| formula | space group | system | method | remark | result |
|---|---|---|---|---|---|
| hydroxyl-covered anatase TiO2(001) with a terminal OH density of 4.7 × 10¹⁴ cm⁻² | - | Si atom (in C7H20NSi, which has no bond to the surface; bonded to 3 C and N) of reacted SiMe3(NEt2) (turned into C7H20NSi (with H from the slab, with no bond to the surface)), coverage 0.78 × 10¹⁴ cm⁻² | PBEsol ΔSCF on r2SCAN+rVV10 geometries | not checked against measurements; the real surface's full reconstruction is left out; other products may be lower | core-level Si 2p3/2 binding-energy shift (relative to Si bonded to N and 3 C in gaseous SiMe3(NEt2)) 1.45 eV |
| perovskite-phase SrZrO3 with 1 strontium substituted for zirconium and 1 oxygen vacancy for every 8 formula units | - | lowest-energy configuration found, zero stress, space group P1, pseudocubic axes with a ≤ b ≤ c | DFT-LDA | not checked against measurements; the cell is polar, so this may be a frozen ferroelectric's response; includes local shifts around the defects | polarization estimated from nominal ionic charges 12.6 μC/cm2 |
| reaction SiH2Cl2* → SiHCl2* + H* on Si-terminated IrSi(011) (axes b < a < c) precovered with 2.5 CH2CHCH2 per nm² | - | supercell area of 1.57 nm² | optB88-vdW//rev-vdW-DF2 | not checked against measurements | energy change of the surface reaction, each species adsorbed on its own -1.24 eV |
| inward diffusion of F at the Si-terminated hexagonal MoSi2(10-11) surface | - | 1.4 F atoms/nm², from its most stable site up to 2.15 Å deep to that 2.15 to 4.3 Å deep | BEEF-vdW on rescaled rev-vdW-DF2 geometries | not checked against measurements; the saddle leads to a state with a displaced host atom; not the effective barrier, as the route passes a lower minimum that would trap the atom | energy of the saddle point relative to the starting site, without zero-point energy 0.71 eV |
| a shorted capacitor of tetragonal (P4mm) PbZr0.5Ti0.5O3 (001) between Rh(001) electrodes | - | 16 cation planes thick, ending in (Zr,Ti)O2 below and PbO above, ordered alloy, fcc Rh strained to fit the film, single domain, polarized toward the top interface | r2SCAN+rVV10 | not checked against measurements | mean bulk cation–anion polar displacement along the out-of-plane direction 0.42 Å |
| MgZnSe2 | P-4m2 | silicon at an interstitial site (Si_i), atomically ordered alloy | r2SCAN+rVV10 | the spin is unsure; a lower state may be missing; the guest may have taken a host atom's site | number of unpaired electrons (q = +4) 0.0 |
| Ru at the Σ5 (210)[001] symmetric tilt boundary in body-centred cubic W | - | W-site substitution, solute areal density 1.11 nm⁻² | LAK + Landauer transport | the same calculation in r2SCAN missed its lab check on pure metals' clean boundaries; may not be converged | solute contribution to the specific grain boundary resistance 0.010 fΩ m²; specific resistance 1.60 fΩ m²; mean electron reflection probability 54.5 %; Landauer conductance per unit area 0.3399 ×10¹⁵ S/m² |
| Ni-doped Σ9 (114)[1-10] symmetric tilt grain boundary of fcc Rh | - | solute at the Rh site with the most free volume, 1 atom per 1.23 nm² | r2SCAN meta-GGA | this method missed its lab check | solute binding energy relative to a substitutional site in bulk Rh, negative if bound 0.05 eV |
| gas-phase reaction Sr(NEt2)2 → Sr(NEt2) + NEt2 | - | - | a collision-limit estimate on CCSD(T)//PBE0-D3(BJ) | not checked against measurements | log10 of the upper-bound first-order rate constant (s⁻¹) in the high-pressure limit at 400 °C -2.0 |
| alpha-quartz SiO2 | - | sulfur-fluorine pair (S_O–F_O), net magnetization 1 μB (q = 0), 0 μB (q = -1), metastable geometry for q = 0 | DD-r2SCAN | it has rearranged away from the named sites; one charge is never the lowest (negative U); one vibration describes it poorly; such barriers missed their lab check, and real ones can be far lower | classical thermal barrier for electron capture from the 1D configuration-coordinate model, starting charge state 0 0.27 eV; non-radiative electron-capture barrier by Marcus theory, starting from charge state 0 0.21 eV |
| dissociation of adsorbed Al(CH3)2Cl into adsorbed Al(CH3)Cl and CH3 on the Al/Rh-terminated RhAl(110) surface bearing 5.9 Cl atoms per nm² | - | supercell area of 1.01 nm² | harmonic transition-state theory on optB88-vdW//rev-vdW-DF2 | the same calculation in rev-vdW-DF2 missed its lab check on clean surfaces' barriers; the layer rearranges into a higher form than its reference, and a lower one may exist; an adsorbed state may be short-lived; the barrier may be too high, as the path starts above the reactants' lowest state; may be too fast, as any rise to the separated fragments isn't counted | log₁₀ of the forward rate constant k_f (s⁻¹) at 200 °C 10.1; log₁₀ of the forward rate constant k_f (s⁻¹) at 300 °C 10.7; log₁₀ of the forward rate constant k_f (s⁻¹) at 400 °C 11.2 |
| H3O⁺-mediated Sc–N bond hydrolysis in ScF2(H2O)–NHSc(OH)2(H2O) (ScN cluster model) in aqueous solution | - | with 3 extra water molecules treated explicitly, 1 mol L⁻¹ etchant, via hydrolysis | LC-ωPBE-D3(BJ)/SMD//B3LYP-D4 | this method missed its lab check; the change with temperature is unreliable; the metal has fewer neighbors than in many solids, so may react far more easily than its film; the metal may hold too few waters; ωB97M-V's barriers on metals are below measured ones; forms with a further bridge, which can be much lower, were left out | log10(k_Eyring/s⁻¹) per bond at 80 °C with 1 mol/L etchant 4.2; log10(k_Eyring/s⁻¹) per bond at 160 °C with 1 mol/L etchant 5.5 |
| theta-Al2O3 | C2/m | vacancy of O, on the O site with 3 Al neighbours at a mean 1.83 Å, net spin 1 μB at charge +1 and 0 μB at charge 0, in a metastable form at charge 0 | HSE06 hybrid DFT | one charge is never the lowest (negative U); such values missed their lab check | full width at half maximum of the emission band at 0 K for electron capture at charge +1 0.69 eV; emission bandwidth at 0 K for hole capture by a center of charge 0 0.74 eV |
| an O vacancy in amorphous In-Ga-Zn oxide (In:Ga:Zn = 5:1:3) | - | 168-atom sample no. 2 | HISS + transition-state theory with r2SCAN prefactors | a learned potential made the glass; not checked against measurements; corrected for the glass's own relaxation | log₁₀(D / cm² s⁻¹) in charge state +2 at 100 °C -24.4; log₁₀(D / cm² s⁻¹) in charge state +2 at 200 °C -18.9; log₁₀(D / cm² s⁻¹) in charge state +2 at 300 °C -15.4; log₁₀(D / cm² s⁻¹) in charge state +2 at 400 °C -12.9 |
| zinc-blende InP | - | palladium dopant on an indium site (Pd_In), net spin moment: 2 μB for charge +1, 3 μB for charge 0 | r2SCAN meta-GGA | the same atoms are lower as another defect; the spin is unsure; such barriers missed their lab check, and real ones can be far lower | classical thermal barrier for electron capture from the 1D configuration-coordinate model, starting charge state +1 1.37 eV; Marcus activation energy for hole capture by the defect in charge state 0 0.00 eV |
| N substituting for O, with H added, near the a-Al2O3/a-In3GaZn2O8 interface | - | d_int = 2.4 Å (in a-In3GaZn2O8, from interface #1) | HSE06 hybrid DFT | one site in one model; a metastable level; the glass itself may hold the carrier; the passivant doesn't stay bonded at the defect; includes a wider rearrangement of the stack; this method missed its lab check | E(+2/+1) − E_V, with E_V of amorphous In3GaZn2O8 2.05 eV |
| polar orthorhombic (Pca21) Hf0.5Zr0.5O2 with La on 12.5% of the cation sites and Mo on 6.25% of the cation sites | - | stress-free, one quasi-random Hf13Zr13La4Mo2O64 cell, uniform polarization reversal through the tetragonal structure | DFT (PBEsol) | not checked against measurements; probably an upper bound | activation barrier for ferroelectric switching 11.4 meV per formula unit |
| 3C-SiC | - | iodine dopant on a carbon site (I_C), charge state +1 | r2SCAN meta-GGA | - | off-centre shift of iodine relative to the lattice site 0.00 Å |
| adsorbate-free Ir(111) | - | band of the rock of CH3 bonded to Ir (2 modes per cell) at the reacting site before the step Me* → CH2* + H* (earlier: Me is adsorbed alone), 1.0 nm² surface cell | rev-vdW-DF2 | not checked against measurements | integrated IR absorption intensity per cell, polarised along the surface normal 0.0 km/mol |
| HfZrO4 | P2_1 | bromine dopant on an oxygen site (Br_O), ordered alloy, substitution at a 2a site surrounded by 2 zirconium, 1 hafnium and 1 oxygen atoms, on average 2.21 Å away | r2SCAN with HSE06 band edges | a further charge may be stable; this method missed its lab check | highest stable charge state 1 e; minimum stable charge q_min 0.00 e |
| amorphous InGaZnO_x (In/Ga/Zn molar ratio 4/1/1) | - | O atom (bonded to 3 In and 1 Zn at 2.08 to 2.27 Å), pristine, quenched model 5 | r2SCAN meta-GGA | such values missed their lab check; a learned potential made the glass | ¹⁷O NMR quadrupolar coupling parameter C_Q -2.19 MHz; η (EFG) 0.38 |
| gas-phase ligand-exchange reaction TaCl5 + GeH4 → TaHCl4 + GeH3Cl | - | - | transition-state theory with Eckart tunneling on PW6B95-D3(BJ)//ωB97X-D3(BJ) | not checked against measurements | log10 of the high-pressure-limit rate constant (cm³ molecule⁻¹ s⁻¹) at 100 °C -25.2; log10 of the high-pressure-limit rate constant (cm³ molecule⁻¹ s⁻¹) at 200 °C -22.6; log10 of the high-pressure-limit rate constant (cm³ molecule⁻¹ s⁻¹) at 300 °C -20.9; log10 of the high-pressure-limit rate constant (cm³ molecule⁻¹ s⁻¹) at 400 °C -19.6 |
| gaseous BFBr2 | - | name: dibromofluoroborane | binary-encounter-Bethe (BEB) theory on Hartree-Fock orbitals with an ωB97M-V threshold | this method missed its lab check | peak electron-impact total ionization cross section (TICS) 9.65 Å² |
| wurtzite-structure ZnO with 16.7% of its cation sites occupied by Ca | - | zero stress, single Zn40Ca8O48 SQS, homogeneous polarization switching via the nonpolar h-BN-like phase | DFT (PBEsol) | not checked against measurements | activation barrier for ferroelectric switching 91.8 meV per formula unit; E_reversed − E_initial (dopants fixed in place) 0.7 meV per formula unit; spontaneous polarization P_s (half the switched charge along c) 77.2 μC/cm2 |
| RuAl(100) surface reaction RuCl4* → RuCl3* + Cl* (Al-terminated slab, 14.9 at./nm² of preadsorbed Al) | - | supercell area of 1.07 nm² | RPBE//rev-vdW-DF2 | the saddle has no imaginary mode on a rigid slab; the layer is metastable; the saddle is mainly another motion than the bond's breaking | transition-state level on the energy profile, with the gas-phase reactant as zero -4.28 eV; transition-state energy relative to that on the clean surface, both referenced to the gas phase 0.75 eV |
| N vacancy with 2 H atoms added near the interface between Al2O3 and GaN(0001) | - | 1.5 Å into the GaN from its (0001) gallium-face interface with Al2O3 (interface 1) | HSE06 hybrid DFT | one site in one model | total spin magnetization in charge state 0 1 Bohr magnetons; peak single-atom spin from Hirshfeld population analysis, on Ga, in the 0 charge state 0.19 Bohr magnetons |
| bare AlN(10-10) | - | surface Al atom (bonded to 4 N; level with the adsorbate-free surface's top heavy atom) beside reacted F2 (split into 2 × F (on Al)), coverage 1.08 per nm² | r2SCAN ΔSCF on r2SCAN+rVV10 geometries | its lab check passed, but had no case like this; its calibration, in a metal, may not carry over; other products may be lower | BE(Al 2p3/2) relative to E_vac of the surface prior to adsorption (single-line experimental calibration) 77.83 eV |
| Re | P63/mmc | Cr on Re's site | RPBE on r2SCAN geometries | - | local magnetic moment on Cr 0.73 Bohr magnetons |
| wurtzite ZnO | - | magnesium-copper pair (Mg_Zn–Cu_Zn), charge 0, spin 1/2, about C1 symmetry, nucleus: O with 3 Zn at 1.96 to 1.97 Å and 1 Cu at 1.99 Å, 1.99 Å from the atom with the most spin | r2SCAN on HSE06 geometries | in a test radical the isotropic part was over 25% off the all-electron value | ¹⁷O isotropic hyperfine coupling constant -9.57 MHz; ¹⁷O dipolar hyperfine coupling T (A∥ = a_iso + 2T) -7.64 MHz |
| amorphous Ga-Zn mixed oxide with a molar Ga-to-Zn ratio of 1:5 | - | Zn atom (bonded to 4 O; 3.57 Å from the defect) at an O vacancy (charge 0; the missing O was bonded to 1 Ga and 2 Zn; nearest metals Ga at 1.5 Å, Zn at 1.5 Å, Zn at 2.2 Å, Zn at 3.2 Å and Zn at 3.6 Å) | HSE06 on r2SCAN geometries | such values missed their lab check; a learned potential made the glass | C_Q (e²qQ/h) of ⁶⁷Zn 19.4 MHz |
| amorphous In-Zn mixed oxide with a molar In-to-Zn ratio of 5:1 | - | Zn atom (bonded to 4 O; 2.34 Å from the defect) at interstitial H (charge +1; as a hydroxyl; nearest metals Zn at 2.3 Å, Zn at 2.3 Å, In at 2.5 Å, In at 2.6 Å and In at 2.7 Å) | r2SCAN meta-GGA | such values missed their lab check; a learned potential made the glass | C_Q (e²qQ/h) of ⁶⁷Zn 16.9 MHz; η (EFG) 0.58 |
| rocksalt MgO with 2 Hf_Mg and 2 V_Mg per 16 f.u. | - | lowest-energy arrangement found, stress-free relaxation, SG C2/m, pseudocubic axes chosen so a ≤ b ≤ c, single domain at 0 K with strain fixed | DFT (PBEsol) | the same calculation in r2SCAN+rVV10 missed its lab check; r2SCAN+rVV10 misses the rise in permittivity seen in real (Be,Mg)O films | average static permittivity ⟨ε_s⟩ 13.1; ε_s along a 10.8; static dielectric constant along b 14.2; c-axis static κ 14.2 |